Relaxed structures from a DFT study of interstitial N near the interface of amorphous HfO2 on amorphous InGaZn4O7

They can include metastable forms and reference structures, such as a clean host or a free molecule. Learned potentials proposed many of the starting structures, and made any amorphous part.

A periodic cell (Ga22Hf80In22NO314Zn88, charge +5), relaxed in HSE06:
527
Lattice="11 11 0 -11 11 0 0 0 26.5684" pbc="T T T"
O -6.619 8.646 0.11
O 4.555 8.668 0.304
O 0.204 7.243 0.639
O 2.94 17.491 0.638
O -0.061 18.162 0.592
O 3.046 6.509 0.662
In 1.389 2.476 0.862
Zn 1.997 8.206 0.93
O -4.212 8.984 0.86
O -1.29 9.512 0.867
In 1.518 13.491 0.903
O 6.57 8.545 0.963
O 9.465 9.514 0.995
Zn 0.139 10.834 1.025
Zn -0.038 21.797 1.012
Zn -3.67 7.108 1.091
Zn -3.263 17.531 1.147
N 5.386 8.346 1.197
O -4.849 5.566 1.322
O -9.226 9.989 1.266
O -4.794 16.394 1.288
O 1.371 4.468 1.445
Zn -8.198 8.388 1.352
O 1.879 9.984 1.432
O 5.379 10.955 1.362
Zn -5.212 12.842 1.422
Zn 5.713 12.874 1.439
O -5.867 11.007 1.512
O 1.301 15.463 1.46
In -3.056 10.555 1.554
In 7.729 10.547 1.672
Zn 4.333 5.451 1.886
Zn 4.382 17.017 1.945
O -0.271 1.575 2.027
O -0.144 12.583 2.021
Zn 3.479 10.911 2.066
Zn -7.751 11.026 2.091
O 4.976 7.859 2.24
Zn -0.884 7.962 2.219
Zn -0.848 18.97 2.249
O -3.273 12.489 2.311
Zn -5.472 9.156 2.41
O 7.632 12.402 2.546
O 2.704 12.725 2.473
O -8.491 12.8 2.497
O -5.915 14.423 2.473
O 5.323 14.301 2.603
O -2.156 4.091 2.719
Zn -4.128 4.408 2.724
O -2.17 15.096 2.705
O -2.581 7.229 2.778
O -6.796 7.852 2.799
Ga -1.72 13.345 2.776
Zn -4.159 15.236 2.778
O -2.523 18.119 2.765
Ga -1.806 2.323 2.851
Zn 1.42 5.188 3.185
Zn 1.463 16.181 3.205
O -3.953 9.941 3.528
O 3.391 5.561 3.597
O 7.056 9.83 3.643
O 3.43 16.465 3.632
Zn 0.881 1.845 3.718
O 0.084 6.485 3.701
Zn 1.006 12.773 3.703
O 0.111 17.464 3.716
In -7.38 14.068 3.814
In 3.687 14.227 3.756
O -0.71 9.164 3.921
Zn 5.506 8.768 4.034
O 4.16 10.281 3.959
O -7.076 10.613 3.965
O -0.696 20.135 3.985
In -2 5.693 4.146
In -1.985 16.668 4.168
Zn 5.896 11.403 4.292
O 1.674 3.551 4.414
Zn -5.251 11.164 4.366
O 1.701 14.491 4.391
Zn -2.834 8.671 4.45
O -1.038 12.836 4.495
Ga 3.692 18.136 4.5
O -1.057 1.855 4.551
O -3.951 4.879 4.646
O 2.23 8.267 4.554
O -3.975 15.856 4.631
O 2.211 19.347 4.637
Zn -0.894 10.92 4.726
Ga 0.399 7.943 4.788
Zn 8.391 8.832 4.753
Zn 10.234 10.925 4.807
Ga 0.446 18.879 4.833
Ga 3.354 6.782 4.982
O 4.996 13.043 5.009
O -5.989 13.074 5.024
Ga 2.781 9.968 5.15
O -9.73 11.322 5.122
O 1.373 11.258 5.065
Ga -8.262 10.049 5.187
O 5.031 7.509 5.412
Zn 6.338 14.363 5.529
Zn -4.649 14.35 5.569
O -2.725 7.19 5.668
O -5.941 7.409 5.671
O -2.79 18.172 5.709
Zn 0.946 4.636 5.912
O -1.013 4.941 5.882
Zn 0.992 15.633 5.916
O -1.019 15.913 5.885
Zn -4.505 6.139 6.119
O 8.904 10.341 6.117
O -2.121 10.376 6.106
Zn -1.435 14.004 6.124
Zn -4.476 17.125 6.138
Zn -1.479 3.042 6.15
O 2.367 5.971 6.339
O -4.986 10.849 6.337
O 6.027 10.81 6.296
O 2.238 17.006 6.417
O 0.119 7.9 6.596
Ga 1.22 12.306 6.634
O 0.014 18.886 6.601
Ga 1.174 1.36 6.684
O -3.245 13.403 6.736
O 7.742 13.369 6.722
Zn -5.658 8.984 6.779
Zn -6.343 12.249 6.771
Zn 4.701 12.264 6.77
O 0.438 2.999 6.949
O 3.327 9.497 6.868
O -7.623 9.633 6.877
Ga -3.327 11.489 6.938
Ga 7.676 11.462 6.948
O 0.469 13.941 6.907
O 5.326 15.49 6.904
O -5.663 15.59 6.896
Zn 5.27 9.024 6.961
In -1.578 6.57 7.344
Zn -0.819 9.556 7.376
O 2.878 12.09 7.387
O -8.164 12.186 7.429
In -1.567 17.536 7.365
Zn 3.656 16.254 7.504
Zn -0.751 20.536 7.466
O 0.043 0.332 7.702
Zn 3.686 5.19 7.67
O 0.107 11.283 7.679
Zn 1.819 18.47 7.721
Zn 1.831 7.558 7.769
O -3.395 5.523 7.985
O -3.382 16.503 8.017
O 6.223 8.241 8.4
O -4.678 8.33 8.363
Ga -8.341 10.437 8.472
Ga 2.676 10.446 8.488
O -5.769 13.042 8.48
O 5.252 12.984 8.495
In -4.429 14.667 8.461
In 6.536 14.661 8.462
O -0.271 5.627 8.718
O -1.63 8.385 8.739
O 7.665 11.196 8.741
O -3.338 11.252 8.741
Zn 0.661 14.878 8.714
O -0.275 16.585 8.728
Zn 0.606 3.889 8.756
O 3.403 6.851 8.817
O -1.639 19.362 8.781
O 1.38 20.101 8.772
O 1.428 9.123 8.868
O 2.619 15.119 8.926
O 3.454 17.89 8.904
O 2.572 4.125 8.986
Zn -7.704 13.323 9.224
Zn 3.334 13.336 9.217
Ga 0.246 11.926 9.418
Ga 0.23 0.92 9.451
Zn -6.379 8.342 9.485
In -4.256 6.455 9.631
O -6.821 10.245 9.607
O 4.191 10.213 9.617
Zn -5.274 11.551 9.615
Zn 4.537 8.271 9.728
Zn 5.742 11.515 9.656
In -4.254 17.468 9.651
O -0.335 2.587 9.826
In -3.33 9.348 9.807
O -8.975 11.738 9.827
O 2.048 11.782 9.805
O -0.308 13.595 9.797
In 7.717 9.327 9.858
O -5.674 15.927 10.041
O 5.363 15.887 10.035
In -0.119 8.973 10.307
O -0.917 10.905 10.356
O 10.089 10.881 10.38
Zn -2.747 12.354 10.433
Zn 8.282 12.356 10.426
O -3.655 14.127 10.418
O 7.385 14.123 10.4
In -0.052 19.953 10.363
In 3.282 5.535 10.508
Ga -0.706 5.948 10.461
In 3.31 16.488 10.475
Ga -0.693 16.924 10.466
O -2.55 6.12 10.871
O -4.936 7.986 10.862
O 6.233 8.051 10.925
O -2.543 17.109 10.872
O -6.944 13.094 11.044
O 4.101 13.078 11.038
O 0.578 18.115 11.036
O 0.516 7.17 11.052
O -4.112 10.994 11.088
O 6.95 11.003 11.108
Zn 5.594 14.337 11.386
Zn -5.445 14.352 11.381
O -2.076 8.887 11.482
In -7.671 10.973 11.544
In 3.324 11.017 11.545
O -1.994 19.864 11.523
Zn -2.54 4.27 11.63
O 3.748 7.335 11.59
Zn -2.554 15.266 11.637
O -0.52 4.576 11.697
O -0.558 15.559 11.713
Zn -0.23 2.634 11.788
Zn -0.215 13.631 11.758
O -9.408 9.788 11.919
O 1.561 9.906 11.95
Zn 2.028 8.052 12.125
O 2.312 15.597 12.09
O 3.732 17.886 12.102
O 2.403 4.697 12.193
Zn -1.576 10.645 12.24
Zn 2.077 18.938 12.177
Zn 9.418 10.642 12.26
O -1.915 12.617 12.283
O 9.096 12.62 12.306
Zn -8.235 13.682 12.426
Zn 2.772 13.684 12.424
Zn -2.713 18.386 12.537
Zn -2.676 7.395 12.552
Ga -5.822 7.944 12.584
Ga 5.175 8.032 12.61
O -6.292 9.725 12.579
O 4.744 9.83 12.613
Zn -4.637 10.783 12.94
O 1.041 1.843 12.973
Zn 6.409 10.835 12.96
O 1.026 12.877 12.992
Zn 0.557 5.493 13.098
Zn 0.572 16.439 13.082
O -5.855 14.997 13.196
O 5.164 15.023 13.173
O -4.433 7.041 13.423
O 6.52 7.014 13.411
O -7.243 11.931 13.453
O 3.705 12.006 13.46
O -2.789 4.127 13.555
O -2.809 15.104 13.561
Zn 3.506 16.144 13.616
O 1.452 7.167 13.731
Zn -9.949 10.856 13.702
Zn 1.037 10.91 13.71
Zn 3.495 4.964 13.826
O -4.448 12.609 13.797
O 6.565 12.649 13.796
O 1.385 18.122 13.781
O -1.4 6.672 13.868
O -0.801 9.993 13.874
Ga -2.726 13.276 13.855
Ga 8.293 13.302 13.875
O -1.466 17.668 13.891
O -0.788 20.988 13.892
Zn -4.485 5.1 13.971
Zn -4.497 16.082 13.967
Zn -0.231 8.153 14.313
O -3.84 9.603 14.296
O 7.179 9.584 14.271
Zn -0.262 19.122 14.324
O 2.973 14.249 14.438
O 2.944 3.134 14.451
O -0.058 4.288 14.642
O 4.498 8.161 14.623
Zn -6.916 10.247 14.61
Zn 4.066 10.313 14.594
O -6.475 8.206 14.733
Hf -6.176 13.195 14.706
Hf 4.821 13.269 14.677
O -0.062 15.285 14.654
O -8.807 9.727 14.891
O 2.198 9.76 14.908
Hf 1.094 2.669 14.998
Hf 1.154 13.721 14.992
O -1.71 12.53 15.187
O 9.341 12.561 15.191
Hf -1.72 16.264 15.347
Hf -1.702 5.285 15.357
Hf 2.576 7.734 15.405
Hf -2.262 10.345 15.373
Hf 8.745 10.327 15.374
O 3.123 16.778 15.44
Hf 2.573 18.722 15.421
O 3.056 5.761 15.512
Hf 6.516 7.842 15.504
Hf -4.489 7.856 15.529
O -3.715 5.914 15.614
O -10.03 11.837 15.607
O 0.97 11.89 15.615
O -3.736 16.894 15.61
O -6.224 11.669 16.039
O 4.772 11.708 16.005
O -5.919 14.773 16.05
O 5.133 14.79 16.043
O 0.64 7.957 16.133
O -2.519 8.359 16.109
O -2.536 19.349 16.108
O -2.781 3.788 16.242
O -2.813 14.773 16.244
O 0.641 18.964 16.16
O 7.538 11.485 16.522
O -0.748 10.021 16.619
O -3.458 11.461 16.576
O -0.767 21.003 16.639
O 1.795 3.289 16.818
O 1.843 14.328 16.831
Hf -9.696 10.266 16.871
Hf 1.31 10.297 16.86
O -5.606 6.564 17.024
O 5.398 6.586 17.007
O -5.118 9.094 17.03
O 5.839 9.118 16.952
Hf 3.411 15.631 17.093
O -1.19 17.029 17.144
Hf 3.356 4.593 17.159
O -1.163 6.045 17.153
O -8.101 8.76 17.197
O 2.902 8.758 17.186
Hf -2.265 13.076 17.219
Hf 8.743 13.079 17.213
Hf -4.396 4.733 17.369
Hf -0.913 8.066 17.441
Hf -4.418 15.711 17.359
Hf -0.915 19.04 17.453
Hf 5.852 11.073 17.637
Hf -5.145 11.052 17.682
O -0.74 14.507 18.045
O -0.753 3.511 18.081
O -9.063 11.676 18.101
O 1.951 11.701 18.087
Hf -6.526 7.923 18.188
Hf 4.48 7.936 18.166
O -0.846 1.036 18.295
O 2.98 6.215 18.335
O -0.851 12.043 18.316
O -3.757 13.856 18.333
O 7.252 13.868 18.321
O 2.982 17.211 18.308
Hf 0.901 2.283 18.519
Hf 0.923 13.308 18.51
O -6.116 15.256 18.503
O 4.894 15.259 18.501
O 0.326 9.403 18.643
O 0.303 20.396 18.657
O -3.312 5.829 18.761
O -3.327 16.829 18.765
O -2.24 8.668 18.928
O -2.268 19.651 18.906
O -6.281 9.87 18.982
O 4.774 9.869 18.967
O -3.504 11.267 19.038
O 7.502 11.281 18.981
O 2.333 3.789 19.195
Hf -1.45 5.094 19.182
O -5.916 12.474 19.222
O 5.103 12.484 19.216
O 2.326 14.779 19.244
Hf -1.439 16.071 19.17
O 0.345 6.888 19.394
O 0.321 17.867 19.356
Hf -1.626 10.606 19.563
Hf 9.362 10.596 19.552
O -5.357 7.424 19.84
O 5.602 7.379 19.833
Hf 1.884 5.692 20.048
Hf 1.879 16.684 20.041
Hf -6.815 14.192 20.071
Hf 4.189 14.228 20.083
Hf -3.349 18.588 20.204
Hf -3.331 7.67 20.279
Hf -3.792 12.963 20.313
Hf 7.203 12.981 20.264
O -2.364 3.64 20.388
Hf 1.075 8.756 20.357
O -2.344 14.603 20.369
Hf 1.047 19.745 20.367
O 0.624 1.991 20.534
O 0.642 12.982 20.529
O 2.769 7.561 20.637
O -8.613 10.278 20.645
O 2.421 10.291 20.561
Hf -6.66 10.952 20.57
Hf 4.377 10.96 20.55
O 2.766 18.576 20.604
O -0.048 4.677 20.74
O -0.052 15.655 20.712
O 8.969 12.121 20.823
O -1.989 6.404 20.918
O -2.016 12.091 20.876
O -2 17.367 20.903
O -0.095 10.327 21.066
O -5.106 14.415 21.088
O 5.901 14.38 21.13
O -0.133 21.335 21.055
O 3.567 4.98 21.182
O -7.678 12.649 21.2
O 3.349 12.65 21.192
O 3.595 16.026 21.173
O -2.615 9.502 21.319
O 8.366 9.489 21.277
O -4.852 11.505 21.435
O 6.197 11.49 21.415
Hf -1.006 2.724 21.562
Hf -0.984 13.71 21.552
Hf -6.301 7.387 21.66
Hf 4.684 7.382 21.662
Hf 1.603 11.701 21.821
O -6.29 9.432 21.917
O 4.777 9.412 21.875
Hf -9.438 11.708 21.851
O 6.749 7.895 22.114
O -0.047 8.005 22.125
O -0.076 18.981 22.084
O -4.268 7.984 22.162
O 1.388 16.963 22.292
Hf -0.74 5.861 22.403
O 1.4 5.978 22.383
Hf -0.753 16.869 22.4
Hf 6.743 9.952 22.548
O -5.234 5.901 22.662
O 5.678 5.892 22.75
Hf -4.409 10.033 22.712
O -3.168 13.523 22.663
O 7.909 13.551 22.691
Hf -1.14 9.894 22.827
Hf -4.476 15.06 22.927
Hf 6.555 15.089 22.946
Hf -1.038 20.872 22.887
O -0.19 1.149 22.956
O 1.748 3.242 22.963
O 1.76 9.741 23.022
O -0.13 12.135 22.969
O 1.774 14.318 23.039
Hf 2.959 4.667 23.091
O -9.548 9.749 23.092
Hf 2.963 15.777 23.116
O -0.68 3.937 23.198
O -0.703 14.929 23.173
O 3.546 18.249 23.346
O -2.692 5.517 23.421
O 3.513 7.266 23.376
O -2.731 16.509 23.41
Hf 1.487 7.78 23.502
O 8.289 10.889 23.521
Hf 1.516 18.71 23.475
O -2.725 10.887 23.581
O -6.385 14.48 23.624
O 4.622 14.581 23.648
O -8.698 11.979 23.832
O 2.39 12.042 23.782
O -2.201 19.315 23.837
O -2.157 8.317 23.877
Hf -3.877 7.085 24.1
Hf -3.866 18.074 24.07
O -5.298 11.598 24.237
O 5.721 11.819 24.27
Hf 0.529 2.466 24.478
O -4.94 8.896 24.496
O 6.046 8.97 24.484
Hf 0.511 13.524 24.494
O -0.05 17.766 24.504
O 0.047 6.735 24.625
Hf -3.261 12.522 24.632
Hf 7.831 12.556 24.561
O -0.078 9.564 24.697
Hf -6.992 12.884 24.834
Hf 3.978 13.054 24.828
Zn -1.879 4.201 24.87
O 2.564 5.586 24.922
O -3.831 14.598 24.921
O 7.172 14.594 24.948
Zn -1.878 15.162 24.852
O 2.429 16.713 24.864
O -0.287 20.731 24.877
Hf 1.866 10.51 24.974
O -1.446 2.148 25.129
Hf -9.203 10.438 25.107
O -1.48 13.123 25.097
O -5.383 6.17 25.268
O 5.642 6.208 25.344
O 2.151 19.421 25.274
Hf 3.893 7.045 25.382
O 2.343 8.483 25.377
Hf -7.096 7.178 25.461
O 2.348 2.908 25.621
O 2.339 13.961 25.643
Hf -1.149 8.111 25.667
O -0.068 15.169 25.72
Hf -1.162 19.111 25.671
O -0.056 4.13 25.75
Hf 5.615 10.491 25.768
O -7.351 11.056 25.776
O 3.677 11.098 25.774
O -2.734 6.922 25.937
O -2.815 17.978 25.934
Hf -5.448 10.209 26.026
O 0.808 11.906 26.032
O 0.741 0.917 26.081
Zn -5.074 15.359 26.194
Zn 5.928 15.447 26.244
O 7.393 11.297 26.256
O -3.733 11.416 26.308
Hf 1.098 5.572 26.353
O -5.924 13.612 26.352
O 5.045 13.685 26.387
Hf 1.066 16.66 26.405
